Relaxed structures from a DFT study of these cases:
- tetrakis(dimethylamido)hafnium adsorbed on a full inhibitor layer of 3-hexyne (bound by hexyne + H* → C6H11*; 2.8 per nm²) on wurtzite CoO(0001) with 5.7 bridging OH per nm² (a model of cobalt's native oxide)
- the reaction O-[C6H11]* + Hf(NMe2)4 → O-Hf(NMe2)3* + [C6H11]NMe2* (Hf(NMe2)4 = tetrakis(dimethylamido)hafnium) at a full inhibitor layer of 3-hexyne (bound by hexyne + H* → C6H11*; 2.8 per nm²) on wurtzite CoO(0001) with 5.7 bridging OH per nm² (a model of cobalt's native oxide)
- the reaction O-H* + Hf(NMe2)4 → O-Hf(NMe2)3* + HNMe2 (Hf(NMe2)4 = tetrakis(dimethylamido)hafnium) at a full inhibitor layer of 3-hexyne (bound by hexyne + H* → C6H11*; 2.8 per nm²) on wurtzite CoO(0001) with 5.7 bridging OH per nm² (a model of cobalt's native oxide)
- tetrakis(dimethylamido)hafnium adsorbed on a full inhibitor layer of 3-hexyne (bound by hexyne + H* → C6H11*; 2.8 per nm²), less one molecule per cell, on wurtzite CoO(0001) with 5.7 bridging OH per nm² (a model of cobalt's native oxide)
- the reaction O-H* + Hf(NMe2)4 → O-Hf(NMe2)3* + HNMe2 (Hf(NMe2)4 = tetrakis(dimethylamido)hafnium) at a full inhibitor layer of 3-hexyne (bound by hexyne + H* → C6H11*; 2.8 per nm²), less one molecule per cell, on wurtzite CoO(0001) with 5.7 bridging OH per nm² (a model of cobalt's native oxide)
- the reaction O-[C6H11]* + Hf(NMe2)4 → O-Hf(NMe2)3* + [C6H11]NMe2* (Hf(NMe2)4 = tetrakis(dimethylamido)hafnium) at a full inhibitor layer of 3-hexyne (bound by hexyne + H* → C6H11*; 2.8 per nm²), less one molecule per cell, on wurtzite CoO(0001) with 5.7 bridging OH per nm² (a model of cobalt's native oxide)

They can include metastable forms and reference structures, such as a clean host or a free molecule. Learned potentials proposed many of the starting structures, and made any amorphous part.

A slab (C18Co48H46O56), relaxed in r2SCAN+rVV10 with the first 40 atoms held:
168
Lattice="12.7368 0 0 -6.3684 11.0304 0 0 0 27.5" pbc="T T F"
H 1.754 0.906 6
H 8.122 0.905 6.001
H 0.161 3.662 6
H 6.529 3.664 6.001
H -1.429 6.42 6.001
H 4.937 6.42 6
H -3.023 9.176 6.001
H 3.343 9.177 6.001
O 1.616 0.841 6.953
O 7.983 0.842 6.953
O 4.662 0.851 7.036
O 11.029 0.853 7.035
O 0.023 3.599 6.952
O 3.07 3.609 7.035
O 6.391 3.6 6.953
O 9.437 3.61 7.036
O -1.568 6.356 6.953
O 1.477 6.366 7.035
O 4.799 6.357 6.953
O 7.845 6.368 7.035
O -3.161 9.113 6.953
O -0.115 9.124 7.035
O 3.206 9.114 6.953
O 6.253 9.125 7.036
Co -0.131 1.685 7.573
Co 6.237 1.686 7.574
Co -1.722 4.443 7.574
Co 4.645 4.444 7.574
Co -3.314 7.199 7.574
Co 3.053 7.201 7.574
Co -4.906 9.958 7.574
Co 1.461 9.959 7.574
Co 3.227 1.888 7.74
Co 9.595 1.89 7.74
Co 1.635 4.645 7.739
Co 8.002 4.647 7.74
Co 0.044 7.403 7.741
Co 6.411 7.405 7.739
Co -1.549 10.16 7.74
Co 4.818 10.162 7.739
O 6.334 1.818 9.529
O -0.066 1.854 9.516
O 4.751 4.544 9.512
O -1.645 4.608 9.514
O 3.151 7.34 9.527
O -3.246 7.35 9.519
O -4.812 10.127 9.504
O 1.56 10.051 9.518
O 3.22 1.838 9.694
O 9.537 1.882 9.696
O 1.618 4.624 9.694
O 7.955 4.634 9.712
O 0.033 7.354 9.701
O 6.373 7.389 9.694
O -1.546 10.127 9.698
O 4.777 10.163 9.706
Co 1.547 0.946 10.116
Co 7.922 0.866 10.126
Co -0.035 3.705 10.134
Co 4.744 6.392 10.112
Co -1.631 6.454 10.142
Co -3.206 9.207 10.115
Co 6.335 3.648 10.198
Co 3.157 9.171 10.188
Co 6.378 9.241 10.339
Co 4.796 0.928 10.415
Co 11.126 0.982 10.38
Co 3.192 3.684 10.377
Co 9.552 3.725 10.374
Co 1.614 6.453 10.424
Co 7.951 6.478 10.396
Co 0.017 9.188 10.414
O 7.991 0.661 12.03
O 1.502 0.891 12.035
O 4.824 6.202 12.017
O -3.234 9.163 12.03
O 6.386 3.541 12.139
O -0.053 3.658 12.054
O -1.664 6.412 12.064
O 3.252 9.091 12.126
O 3.151 3.653 12.326
O 6.376 9.239 12.322
O 4.794 0.915 12.396
O 11.067 1.034 12.383
O 9.545 3.736 12.369
O 1.647 6.453 12.398
O 7.896 6.497 12.404
O -0.003 9.157 12.38
Co -4.727 10.152 12.736
Co 6.51 1.705 12.822
Co 0.028 1.896 12.78
Co 4.837 4.48 12.849
Co -1.541 4.647 12.779
Co 3.365 7.256 12.814
Co -3.162 7.403 12.78
Co 4.722 10.16 12.842
Co 9.347 1.843 12.871
Co 7.847 4.591 12.894
Co 6.199 7.354 12.86
Co 1.699 9.974 12.881
Co 3.045 1.778 12.974
Co 1.483 4.542 13.031
Co -0.116 7.286 13.046
Co -1.702 10.039 13.019
O 1.426 2.642 14.093
O -0.168 5.431 14.098
O -1.824 8.176 14.111
O -3.4 10.879 14.105
O 7.891 1.955 14.208
O 4.769 7.557 14.201
H 7.815 2.769 14.731
H 5.196 3.258 14.725
H 4.732 8.412 14.66
H 2.487 8.607 14.672
O 7.461 4.604 14.842
O 4.446 10.281 14.795
H 2.976 4.661 14.919
C 5.096 4.33 14.964
C 2.17 9.614 14.974
H 1.366 2.594 15.052
H -0.282 5.419 15.051
H -1.998 8.265 15.053
H 7.571 8.867 15.153
H 0.09 9.177 15.166
C 3.26 10.441 15.298
H 0.796 0.316 15.355
C 6.322 4.905 15.368
C -3.476 11.014 15.453
H 4.935 0.292 15.641
C 3.8 4.72 15.648
H 9.859 1.452 15.805
C 0.883 9.639 15.764
H 3.848 5.775 15.927
H 0.569 10.674 15.91
H 6.082 6.893 16.037
C -4.856 10.841 16.016
C -5.239 9.366 16.128
C 3.995 0.211 16.187
C 9.544 0.53 16.303
H 8.51 6.355 16.38
H 3.348 2.799 16.533
C 6.384 5.935 16.472
H 6.468 9.253 16.473
H 8.522 0.685 16.646
C 3.413 3.847 16.839
H -4.574 8.846 16.818
H 1.444 0.281 17.001
H 1.303 7.881 16.962
H 11.515 0.185 17.134
C 7.764 6.035 17.108
C 0.963 8.911 17.105
H 5.63 5.703 17.228
H 2.448 4.148 17.257
C 10.484 0.25 17.48
H 8.085 5.068 17.501
H 5.563 1.945 17.596
H 4.157 3.905 17.638
H -0.01 8.88 17.604
C 4.063 0.378 17.679
H 1.672 9.399 17.778
H 6.22 0.342 17.916
H 7.749 6.751 17.931
H 3.231 0.998 18.034
H 3.866 10.34 17.976
C 5.38 1.007 18.126
H 10.416 1.05 18.219
H -2.425 10.443 18.189
H 5.38 1.214 19.198

A slab (C26Co48H70HfN4O56), relaxed in r2SCAN+rVV10 with the first 40 atoms held:
205
Lattice="12.7368 0 0 -6.3684 11.0304 0 0 0 30" pbc="T T F"
H 1.754 0.906 6
H 8.122 0.905 6.001
H 0.161 3.662 6
H 6.529 3.664 6.001
H -1.429 6.42 6.001
H 4.937 6.42 6
H -3.023 9.176 6.001
H 3.343 9.177 6.001
O 1.616 0.841 6.953
O 7.983 0.842 6.953
O 4.662 0.851 7.036
O 11.029 0.853 7.035
O 0.023 3.599 6.952
O 3.07 3.609 7.035
O 6.391 3.6 6.953
O 9.437 3.61 7.036
O -1.568 6.356 6.953
O 1.477 6.366 7.035
O 4.799 6.357 6.953
O 7.845 6.368 7.035
O -3.161 9.113 6.953
O -0.115 9.124 7.035
O 3.206 9.114 6.953
O 6.253 9.125 7.036
Co -0.131 1.685 7.573
Co 6.237 1.686 7.574
Co -1.722 4.443 7.574
Co 4.645 4.444 7.575
Co -3.314 7.199 7.574
Co 3.053 7.201 7.575
Co -4.906 9.958 7.574
Co 1.461 9.959 7.574
Co 3.227 1.888 7.74
Co 9.595 1.89 7.74
Co 1.635 4.645 7.739
Co 8.002 4.647 7.74
Co 0.044 7.403 7.741
Co 6.411 7.405 7.74
Co -1.549 10.16 7.74
Co 4.818 10.162 7.739
O 6.305 1.822 9.531
O -0.085 1.885 9.526
O -1.66 4.635 9.529
O 4.77 4.584 9.503
O 3.169 7.316 9.542
O -3.174 7.375 9.511
O 1.534 10.021 9.516
O -4.86 10.125 9.511
O 3.218 1.786 9.681
O 9.534 1.874 9.689
O 1.588 4.574 9.693
O 7.938 4.648 9.682
O 0.018 7.325 9.719
O 6.338 7.402 9.691
O -1.54 10.134 9.693
O 4.753 10.149 9.708
Co 1.519 0.948 10.108
Co 7.904 0.856 10.053
Co -3.22 9.237 10.082
Co -0.092 3.718 10.207
Co 6.334 3.66 10.19
Co 4.759 6.394 10.228
Co 3.139 9.159 10.195
Co 3.22 3.652 10.264
Co 9.528 3.737 10.343
Co -1.634 6.44 10.277
Co 7.969 6.518 10.298
Co 4.789 0.913 10.447
Co 11.122 0.966 10.375
Co 1.619 6.416 10.371
Co -0.01 9.166 10.42
Co 6.345 9.231 10.391
O 7.994 0.669 11.961
O 1.492 0.994 12.028
O -3.265 9.291 11.987
O 6.445 3.557 12.116
O 4.862 6.165 12.135
O 3.136 9.106 12.138
O 3.279 3.589 12.201
O -0.114 3.788 12.155
O -1.634 6.427 12.231
O 7.985 6.618 12.241
O 9.464 3.761 12.306
O 4.811 0.893 12.447
O 11.102 1.005 12.374
O 1.687 6.344 12.377
O -0.107 9.122 12.392
O 6.323 9.25 12.37
Co 6.548 1.705 12.743
Co 9.368 1.844 12.742
Co -4.779 10.229 12.69
Co 0.023 1.957 12.792
Co 1.62 4.441 12.796
Co 7.843 4.737 12.821
Co 3.367 7.271 12.785
Co -3.152 7.542 12.778
Co 4.865 4.415 12.924
Co 1.569 10.008 12.865
Co 4.63 10.119 12.903
Co 3.083 1.791 13.006
Co -1.655 4.643 13.013
Co 0.014 7.228 12.95
Co 6.297 7.337 13.027
Co -1.758 10.055 13.075
O 1.543 2.801 14.07
O 7.965 2.12 14.159
O 4.671 7.71 14.163
O -3.573 11.01 14.191
O -2.311 8.482 14.345
H 6.266 3.25 14.383
O 6.92 5.659 14.394
H 10.479 2.331 14.641
H -6.025 10.982 14.636
H 4.553 8.524 14.671
H 2.049 8.767 14.663
H 1.887 6.335 14.846
O 4.144 10.398 14.832
H 7.97 1.452 14.851
C 5.532 3.842 14.928
O -0.33 6.92 14.881
H -1.114 7.537 14.899
H -0.534 2.553 15.032
H 1.597 2.89 15.029
N -1.653 4.346 15.002
H -2.872 8.906 15.007
C 1.83 9.799 14.974
H 8.962 4.117 15.129
H -3.199 5.797 15.15
C 6.042 5.105 15.199
H 7.303 8.603 15.222
H -0.265 9.476 15.173
C -1.543 2.912 15.251
H 4.424 2.099 15.407
H 3.235 5.349 15.429
C 2.984 10.496 15.386
C 9.76 4.779 15.489
C -4.049 10.993 15.465
C -5.53 10.748 15.589
C 2.454 6.06 15.737
C 0.533 9.954 15.746
H 0.252 11.016 15.798
C 4.802 2.986 15.928
C 6.932 9.3 15.985
H 5.335 6.859 16.135
H 2.973 6.966 16.085
H 5.866 9.119 16.114
H 0.39 0.393 16.322
H 9.713 1.347 16.324
H 10.996 2.681 16.3
H 3.917 3.476 16.345
H 4.176 0.117 16.429
C 5.712 5.882 16.435
Hf -0.463 5.547 16.52
C 3.099 0.042 16.561
C 9.319 0.372 16.594
H 6.735 2.314 16.632
H 9.696 4.762 16.592
H -2.986 7.396 16.571
H 7.738 6.564 16.724
N 1.572 5.526 16.752
H 7.437 9.056 16.92
H 8.304 0.516 16.958
C 5.752 2.547 17.049
H 4.929 5.378 16.999
H 0.789 8.289 17.099
C 0.533 9.349 17.146
H 1.102 2.91 17.279
C 6.966 6.052 17.292
H 4.865 10.763 17.388
H 5.388 1.67 17.581
H 7.369 5.091 17.62
C -2.58 7.594 17.565
H -2.36 8.671 17.612
H -0.456 9.431 17.599
H -0.273 1.879 17.728
C 3.823 10.804 17.705
H 5.893 3.345 17.78
N -1.413 6.795 17.826
H 1.242 9.841 17.812
N -0.608 3.966 17.912
H 3.073 4.57 17.918
H 1.518 0.309 17.978
C 0.26 2.815 17.972
C 2.279 5.328 18
H 3.504 9.789 17.954
C -3.803 11.027 17.969
H 6.742 6.648 18.179
H 2.764 6.261 18.334
H -3.381 7.396 18.297
H -3.807 9.996 18.346
H 10.132 0.385 18.606
H 10.407 2.903 18.567
H 3.351 1.901 18.671
C -1.701 3.772 18.84
H 1.593 4.998 18.78
H -2.347 4.651 18.871
C 3.337 0.85 18.969
H 0.681 2.669 18.982
H 4.371 0.511 19.064
C -0.941 7.005 19.177
H -0.065 6.388 19.385
H -0.667 8.055 19.357
H -1.338 3.578 19.864
H -1.716 6.743 19.916
H 2.879 0.786 19.958

A slab (C18Co48H46O56), relaxed in r2SCAN+rVV10 with the first 40 atoms held:
168
Lattice="12.7368 0 0 -6.3684 11.0304 0 0 0 27.5" pbc="T T F"
H 1.754 0.906 6
H 8.122 0.905 6.001
H 0.161 3.662 6
H 6.529 3.664 6.001
H -1.429 6.42 6.001
H 4.937 6.42 6
H -3.023 9.176 6.001
H 3.343 9.177 6.001
O 1.616 0.841 6.953
O 7.983 0.842 6.953
O 4.662 0.851 7.036
O 11.029 0.853 7.035
O 0.023 3.599 6.952
O 3.07 3.609 7.035
O 6.391 3.6 6.953
O 9.437 3.61 7.036
O -1.568 6.356 6.953
O 1.477 6.366 7.035
O 4.799 6.357 6.953
O 7.845 6.368 7.035
O -3.161 9.113 6.953
O -0.115 9.124 7.035
O 3.206 9.114 6.953
O 6.253 9.125 7.036
Co -0.131 1.685 7.573
Co 6.237 1.686 7.574
Co -1.722 4.443 7.574
Co 4.645 4.444 7.574
Co -3.314 7.199 7.574
Co 3.053 7.201 7.574
Co -4.906 9.958 7.574
Co 1.461 9.959 7.574
Co 3.227 1.888 7.74
Co 9.595 1.89 7.74
Co 1.635 4.645 7.739
Co 8.002 4.647 7.74
Co 0.044 7.403 7.741
Co 6.411 7.405 7.739
Co -1.549 10.16 7.74
Co 4.818 10.162 7.739
O 6.336 1.819 9.53
O -0.064 1.85 9.514
O 4.753 4.54 9.514
O -1.643 4.607 9.513
O 3.152 7.34 9.527
O -3.245 7.353 9.519
O 1.556 10.049 9.517
O -4.814 10.125 9.505
O 3.223 1.842 9.696
O 9.535 1.878 9.696
O 1.624 4.622 9.695
O 7.956 4.635 9.712
O 0.031 7.353 9.701
O 6.369 7.39 9.695
O -1.549 10.13 9.698
O 4.774 10.159 9.705
Co 1.552 0.946 10.113
Co 7.921 0.863 10.131
Co -0.032 3.703 10.127
Co 4.743 6.388 10.113
Co -1.632 6.453 10.142
Co -3.207 9.209 10.117
Co 6.338 3.648 10.203
Co 3.152 9.172 10.189
Co 6.374 9.241 10.341
Co 4.798 0.93 10.418
Co 11.126 0.978 10.377
Co 3.197 3.685 10.389
Co 9.553 3.722 10.37
Co 1.613 6.451 10.421
Co 7.95 6.48 10.389
Co 0.013 9.187 10.413
O 7.989 0.65 12.035
O 1.515 0.892 12.032
O -0.047 3.649 12.045
O 4.819 6.195 12.019
O -3.233 9.166 12.033
O 6.398 3.546 12.146
O -1.671 6.404 12.063
O 3.234 9.094 12.126
O 3.16 3.657 12.343
O 6.372 9.25 12.326
O 4.798 0.919 12.399
O 11.07 1.024 12.375
O 9.551 3.726 12.362
O 1.636 6.446 12.395
O 7.894 6.508 12.396
O -0.02 9.15 12.377
Co -4.724 10.157 12.735
Co 6.518 1.708 12.827
Co 0.028 1.884 12.767
Co -1.537 4.636 12.77
Co 3.351 7.254 12.798
Co -3.162 7.407 12.781
Co 6.194 7.363 12.846
Co 9.351 1.835 12.872
Co 4.85 4.477 12.861
Co 7.867 4.605 12.887
Co 1.673 9.966 12.896
Co 4.706 10.152 12.854
Co 3.052 1.778 12.98
Co 1.48 4.537 13.029
Co -0.128 7.28 13.047
Co -1.705 10.044 13.025
O 1.414 2.629 14.089
O -0.169 5.415 14.093
O -1.825 8.175 14.111
O -3.392 10.883 14.119
O 7.904 1.963 14.206
O 4.756 7.563 14.176
H 2.533 8.573 14.593
H 7.827 2.792 14.707
H 4.724 8.393 14.675
H 5.292 3.192 14.772
O 7.496 4.596 14.835
O 4.374 10.336 14.793
H 1.34 2.569 15.045
C 5.14 4.26 14.987
H -0.287 5.4 15.046
C 2.146 9.527 14.973
H 3.01 4.203 15.051
H -1.991 8.233 15.057
H 7.572 8.936 15.062
H -0.002 9.411 15.238
C 6.332 4.936 15.299
C 3.185 10.413 15.305
H 0.816 0.368 15.374
C -3.465 11.025 15.467
H 4.952 0.292 15.653
C 3.828 4.605 15.663
H 3.696 5.691 15.657
H 6.841 6.938 15.707
H 1.049 7.177 15.766
C 0.914 9.338 15.835
H 9.986 1.318 16.023
C -4.851 10.855 16.02
C -5.268 9.385 16.057
C 4.01 0.226 16.197
C 6.383 6.106 16.244
C 9.403 0.454 16.352
H 8.368 0.776 16.442
H 6.424 9.279 16.351
H 5.387 6.426 16.545
C 0.936 7.968 16.516
H 0.84 10.127 16.587
H -4.643 8.813 16.746
H 1.444 0.255 17.021
H 3.752 2.96 17.066
C 3.672 4.048 17.077
H 0.016 7.774 17.074
H 8.259 5.518 17.155
H 1.78 7.882 17.204
H 2.7 4.315 17.504
C 7.244 5.767 17.463
H 4.617 10.664 17.591
C 4.083 0.344 17.69
H 4.447 4.435 17.742
C 3.575 10.972 17.69
H 4.842 1.088 17.953
H 6.839 4.915 18.013
H -0.985 9.667 18.031
H 3.001 10.113 18.045
H 3.141 0.723 18.096
H 7.286 6.619 18.144
H -2.701 9.3 18.189
C -1.939 10.056 18.39
H 9.888 0.722 18.451
H -1.865 10.187 19.472

A slab (C26Co48H70HfN4O56), relaxed in r2SCAN+rVV10 with the first 40 atoms held:
205
Lattice="12.7368 0 0 -6.3684 11.0304 0 0 0 30" pbc="T T F"
H 1.754 0.906 6
H 8.122 0.905 6.001
H 0.161 3.662 6
H 6.529 3.664 6.001
H -1.429 6.42 6.001
H 4.937 6.42 6
H -3.023 9.176 6.001
H 3.343 9.177 6.001
O 1.616 0.841 6.953
O 7.983 0.842 6.953
O 4.662 0.851 7.036
O 11.029 0.853 7.035
O 0.023 3.599 6.952
O 3.07 3.609 7.035
O 6.391 3.6 6.953
O 9.437 3.61 7.036
O -1.568 6.356 6.953
O 1.477 6.366 7.035
O 4.799 6.357 6.953
O 7.845 6.368 7.035
O -3.161 9.113 6.953
O -0.115 9.124 7.035
O 3.206 9.114 6.953
O 6.253 9.125 7.036
Co -0.131 1.685 7.573
Co 6.237 1.686 7.574
Co -1.722 4.443 7.574
Co 4.645 4.444 7.575
Co -3.314 7.199 7.574
Co 3.053 7.201 7.575
Co -4.906 9.958 7.574
Co 1.461 9.959 7.574
Co 3.227 1.888 7.74
Co 9.595 1.89 7.74
Co 1.635 4.645 7.739
Co 8.002 4.647 7.74
Co 0.044 7.403 7.741
Co 6.411 7.405 7.74
Co -1.549 10.16 7.74
Co 4.818 10.162 7.739
O 6.297 1.833 9.525
O -0.09 1.909 9.53
O 4.706 4.534 9.524
O -1.619 4.64 9.531
O 3.19 7.326 9.521
O -3.207 7.35 9.529
O 1.557 10.046 9.509
O -4.873 10.146 9.516
O 3.198 1.79 9.7
O 9.516 1.899 9.674
O 1.629 4.569 9.693
O 7.94 4.646 9.686
O 0.002 7.317 9.699
O 6.35 7.376 9.7
O -1.58 10.114 9.685
O 4.757 10.126 9.697
Co 7.898 0.878 10.055
Co 1.497 0.959 10.131
Co -3.257 9.213 10.09
Co -0.047 3.747 10.238
Co 6.319 3.679 10.182
Co 4.752 6.362 10.202
Co 3.142 9.148 10.199
Co 11.099 0.956 10.295
Co 9.553 3.763 10.333
Co -1.642 6.445 10.29
Co 1.627 6.423 10.336
Co -0.002 9.167 10.344
Co 4.789 0.902 10.404
Co 3.185 3.627 10.403
Co 7.959 6.488 10.383
Co 6.345 9.213 10.381
O 7.994 0.744 11.963
O -3.341 9.271 12
O 1.432 1.034 12.081
O 6.424 3.589 12.1
O 4.829 6.12 12.109
O 3.137 9.082 12.139
O 0.04 3.823 12.191
O -1.639 6.461 12.247
O 11.037 0.938 12.285
O 9.594 3.787 12.287
O 1.695 6.418 12.283
O 7.949 6.539 12.342
O -0.061 9.155 12.297
O 4.847 0.844 12.413
O 3.185 3.48 12.376
O 6.316 9.233 12.363
Co -0.109 1.986 12.608
Co 6.526 1.754 12.734
Co 9.404 1.889 12.722
Co -4.818 10.235 12.737
Co 3.35 7.241 12.814
Co -3.183 7.515 12.838
Co 1.591 10.06 12.802
Co 3.117 1.632 12.927
Co 4.831 4.372 12.939
Co 7.906 4.596 12.943
Co 0.045 7.273 12.894
Co 6.226 7.311 12.928
Co -1.724 9.982 12.944
Co 4.617 10.09 12.892
Co -1.539 4.683 13.023
Co 1.687 4.579 13.066
O 7.983 2.354 14.026
O 2.614 0.12 14.241
O 4.688 7.594 14.189
O -2.239 8.554 14.299
H 11.1 2.207 14.433
H 6.026 3.038 14.464
H 0.114 2.693 14.637
O 7.164 5.338 14.607
H 4.581 8.415 14.689
H 1.889 8.9 14.668
O -0.016 7.053 14.83
O 4.125 10.316 14.816
H -6.146 10.884 14.794
C 5.39 3.793 14.929
O 1.654 4.726 14.897
C 1.764 9.966 14.908
H 7.985 2.234 14.978
C -0.922 2.834 15.006
N -1.28 4.251 14.974
H -0.774 7.631 15.036
H -2.775 8.971 14.99
H -0.364 9.854 14.99
H 7.194 8.459 15.103
H 9.39 3.775 15.196
H 3.857 2.37 15.341
C 6.145 4.927 15.28
C 2.954 10.611 15.283
H 6.643 0.372 15.469
C -4.136 10.897 15.523
H -2.922 5.437 15.575
C 0.444 10.322 15.563
C 10.161 4.406 15.654
C -5.594 10.563 15.686
C 4.378 3.184 15.865
H 9.843 1.535 15.955
H -0.913 2.429 16.025
C 6.902 9.084 15.956
H 3.582 3.892 16.095
H 5.543 6.755 16.125
Hf 0.327 5.393 16.182
H 5.849 8.901 16.166
C 9.336 0.653 16.346
H -2.35 7.22 16.279
H 4.126 0.053 16.388
H 2.986 5.832 16.402
H 0.355 0.115 16.51
C 5.827 5.766 16.484
H 2.425 8.117 16.519
H 8.324 0.941 16.634
C -3.29 10.864 16.569
H 1.794 2.706 16.668
H 10.228 4.15 16.722
H 7.481 8.742 16.814
H 5.751 1.848 16.889
H 7.887 6.306 16.87
H 4.982 5.345 17.02
C 0.29 9.88 17.016
C 5.011 2.617 17.133
H 0.255 8.791 17.077
N 2.446 6.135 17.213
C -2.009 7.346 17.308
H 4.761 10.95 17.317
C 7.044 5.869 17.404
C 2.704 7.564 17.411
H -0.633 10.269 17.442
H 0.569 1.751 17.524
C 1.149 2.689 17.548
H -1.911 8.429 17.484
C 10.099 0.16 17.58
N 0.282 3.841 17.6
N -0.788 6.628 17.568
H 3.764 7.748 17.632
H 1.113 10.234 17.64
H 5.525 3.391 17.707
H 4.263 2.158 17.775
H 7.354 4.887 17.771
H -2.828 7 17.966
H 3.271 10.294 17.999
C -3.72 10.491 17.967
H -3.675 9.401 18.081
H -4.773 10.751 18.114
H 2.969 4.322 18.157
H 2.104 7.925 18.246
H 6.821 6.498 18.269
H 10.11 0.93 18.352
H 1.787 2.608 18.446
C 2.9 5.38 18.391
H -1.18 2.73 18.644
C -0.622 3.681 18.716
H 3.877 5.737 18.738
H -1.343 4.496 18.755
C -0.439 6.845 18.952
H -1.84 10.93 18.987
C 3.457 0.064 19.113
H 3.291 1.137 19.209
H 2.184 5.5 19.203
H 0.423 6.246 19.245
H -0.204 7.906 19.165
H -1.264 6.577 19.636
H -0.087 3.645 19.682
H -3.204 10.632 20.058

A slab (C24Co48H63HfN3O56), relaxed in r2SCAN+rVV10 with the first 40 atoms held:
195
Lattice="12.7368 0 0 -6.3684 11.0304 0 0 0 30" pbc="T T F"
H 1.754 0.906 6
H 8.122 0.905 6.001
H 0.161 3.662 6
H 6.529 3.664 6.001
H -1.429 6.42 6.001
H 4.937 6.42 6
H -3.023 9.176 6.001
H 3.343 9.177 6.001
O 1.616 0.841 6.953
O 7.983 0.842 6.953
O 4.662 0.851 7.036
O 11.029 0.853 7.035
O 0.023 3.599 6.952
O 3.07 3.609 7.035
O 6.391 3.6 6.953
O 9.437 3.61 7.036
O -1.568 6.356 6.953
O 1.477 6.366 7.035
O 4.799 6.357 6.953
O 7.845 6.368 7.035
O -3.161 9.113 6.953
O -0.115 9.124 7.035
O 3.206 9.114 6.953
O 6.253 9.125 7.036
Co -0.131 1.685 7.573
Co 6.237 1.686 7.574
Co -1.722 4.443 7.574
Co 4.645 4.444 7.575
Co -3.314 7.199 7.574
Co 3.053 7.201 7.575
Co -4.906 9.958 7.574
Co 1.461 9.959 7.574
Co 3.227 1.888 7.74
Co 9.595 1.89 7.74
Co 1.635 4.645 7.739
Co 8.002 4.647 7.74
Co 0.044 7.403 7.741
Co 6.411 7.405 7.74
Co -1.549 10.16 7.74
Co 4.818 10.162 7.739
O 6.284 1.833 9.532
O -0.088 1.91 9.529
O 4.698 4.544 9.531
O -1.624 4.636 9.529
O 3.211 7.333 9.518
O -3.233 7.353 9.529
O -4.875 10.145 9.515
O 1.57 10.063 9.506
O 3.203 1.779 9.698
O 9.506 1.902 9.673
O 1.632 4.568 9.692
O 7.914 4.642 9.686
O 0.003 7.327 9.689
O 6.343 7.36 9.705
O -1.583 10.11 9.689
O 4.775 10.129 9.691
Co 7.887 0.889 10.073
Co 1.501 0.955 10.128
Co -3.264 9.213 10.098
Co -0.046 3.748 10.227
Co 6.3 3.678 10.206
Co -1.651 6.455 10.246
Co 3.158 9.158 10.184
Co 11.091 0.957 10.281
Co 9.532 3.77 10.322
Co 1.638 6.435 10.298
Co 4.752 6.36 10.256
Co 0.012 9.178 10.327
Co 4.786 0.895 10.423
Co 3.188 3.615 10.399
Co 7.946 6.478 10.405
Co 6.349 9.196 10.385
O 7.972 0.772 11.987
O -3.344 9.275 12.015
O 1.433 1.039 12.075
O 6.359 3.593 12.128
O 3.17 9.118 12.118
O 0.048 3.828 12.19
O 4.799 6.128 12.169
O 1.704 6.45 12.24
O -1.635 6.489 12.194
O 11.02 0.951 12.269
O 9.553 3.818 12.271
O 0.002 9.17 12.282
O 4.837 0.811 12.443
O 3.173 3.433 12.37
O 7.956 6.506 12.366
O 6.332 9.208 12.356
Co -0.12 1.98 12.56
Co 9.392 1.915 12.712
Co -4.832 10.244 12.746
Co 6.498 1.766 12.756
Co 3.336 7.294 12.84
Co -3.189 7.499 12.821
Co 1.645 10.079 12.821
Co -1.565 4.708 12.937
Co 0.052 7.286 12.851
Co -1.684 9.926 12.894
Co 4.658 10.097 12.896
Co 3.111 1.592 12.985
Co 4.768 4.377 12.996
Co 1.711 4.611 12.979
Co 7.847 4.579 13.015
Co 6.244 7.278 13.026
O 7.981 2.471 14.022
O 4.671 7.735 14.186
O 2.444 0.165 14.286
O -2.212 8.516 14.28
H 10.685 2.376 14.449
H 5.982 2.97 14.501
O 6.842 5.418 14.539
H -0.256 2.518 14.568
H 7.72 8.285 14.633
H 4.586 8.55 14.702
H 2.123 8.861 14.707
O 1.999 4.944 14.796
O -0.127 6.972 14.764
O 4.222 10.479 14.811
N -1.312 4.327 14.897
H -0.923 7.526 14.919
C 1.901 9.921 14.902
H 7.991 2.334 14.973
C -1.222 2.877 14.98
C 5.292 3.666 14.977
H -2.703 8.986 14.976
H -0.207 9.646 15.004
C 5.858 4.91 15.242
H 6.623 10.513 15.181
H 9.327 4.304 15.321
C 3.035 10.661 15.289
H 3.846 2.158 15.365
H 6.681 0.199 15.519
C -4.018 10.688 15.54
H -2.601 5.854 15.58
C 0.568 10.162 15.577
H 1.65 2.343 15.742
C -2.479 4.77 15.676
C 7.429 8.558 15.657
C -5.357 10.068 15.834
C 4.296 3.013 15.888
Hf 0.488 5.264 15.91
H 6.469 8.093 15.86
H 9.693 1.625 16
H -1.223 2.516 16.013
H 4.329 0.013 16.131
H 3.465 3.686 16.096
H 5.135 6.72 16.063
H -4.561 8.11 16.314
C 9.317 0.675 16.376
C 5.408 5.728 16.419
C -2.999 10.623 16.418
H 8.288 0.826 16.697
C 1.227 2.298 16.747
H -2.375 4.519 16.745
H 0.482 1.483 16.758
H 4.515 5.292 16.864
H -5.667 10.297 16.856
H 5.741 1.801 16.983
H 7.461 6.154 16.979
H 0.741 8.589 17.023
C 0.498 9.654 17.01
N 0.664 3.561 17.142
C 4.929 2.509 17.182
H 11.226 0.172 17.266
H 2.03 1.978 17.428
C 6.541 5.809 17.449
H -0.502 9.779 17.42
C 10.181 0.25 17.568
N 0.53 6.41 17.646
H -1.505 6.921 17.578
H -2.498 9.014 17.717
H 1.193 10.176 17.67
H 4.194 2.004 17.804
H 5.346 3.333 17.761
C -3.091 9.938 17.754
H 6.745 4.836 17.899
H -4.116 9.613 17.939
H 3.496 10.309 17.955
H 2.549 6.032 18.05
H 6.282 6.503 18.25
C -0.668 6.887 18.287
H 10.108 0.982 18.373
H -0.678 2.649 18.512
C 0.12 3.414 18.473
C 1.662 6.446 18.538
H -0.554 7.905 18.692
H 4.777 0.057 18.848
H -0.298 4.35 18.838
H 1.906 7.476 18.853
C -2.621 10.746 18.963
H 3.118 0.594 19.119
H -0.983 6.254 19.137
H 0.889 3.083 19.192
H 1.491 5.862 19.458
H -2.67 10.133 19.865
